With optB86b-vdW on r2SCAN geometries, we obtain for Cu diffusion by exchange with a vacancy in TaSi$_{2}$ in P6$_{2}$22, No. 180 (substitutional on the Si site, paired with a Si vacancy, chemical potentials limited by the elemental phases or spontaneous vacancy formation, competing compounds neglected) (remark: the same calculation in r2SCAN missed its lab check; diffusion in real samples may be far faster) a Ta-rich activation energy for diffusion via equilibrium vacancies of 2.39 eV and a Si-rich activation energy for diffusion via equilibrium vacancies of 3.07 eV.